{"formula": "ordered Sn0.5Ge0.5O2", "sg": "#82", "xc": "r2SCAN meta-GGA", "formation energy from the elements [eV atom⁻¹]": -1.58}